{"compound": "reaction MoO2(acac)2* → MoO2(CH3C(O)CHC(CH2)O)(acac)* + H* on Mo(321) precovered with 7.8 H per nm²", "system": "1.67 nm² cell, acac: acetylacetonate", "method": "harmonic transition-state theory on optB88-vdW//rev-vdW-DF2", "remark": "the same calculation in rev-vdW-DF2 missed its lab check on clean surfaces' barriers; the barrier may be far too high, as the path may not begin at the reactant's lowest pose; may be too fast, as any rise to the separated fragments isn't counted; further bonds break past the saddle", "log10 of the forward rate constant in s⁻¹ at 200 °C": 4.1, "log10 of the forward rate constant in s⁻¹ at 300 °C": 5.7, "log10 of the forward rate constant in s⁻¹ at 400 °C": 6.8, "log10 of the reactive sticking probability at 300 °C, assuming no blocking by the layer": 0.0}
{"compound": "reaction Ir(hfac)(CO)2* + O* → Ir(CF3C(O)CC(CF3)O)(CO)2* + OH* on Ir(100)", "system": "hfac: hexafluoroacetylacetonate", "method": "harmonic transition-state theory on optB88-vdW//rev-vdW-DF2", "remark": "the same calculation in rev-vdW-DF2 missed its lab check on barriers", "log10 of the forward rate coefficient in s⁻¹ per surface site at 200 °C, for unit coverages of the reactants": 2.4, "log10 of the forward rate coefficient in s⁻¹ per surface site at 300 °C, for unit coverages of the reactants": 4.2, "log10 of the forward rate coefficient in s⁻¹ per surface site at 400 °C, for unit coverages of the reactants": 5.6, "log10 of the backward rate constant in site⁻¹ s⁻¹ at 300 °C and unit coverages": 1.2}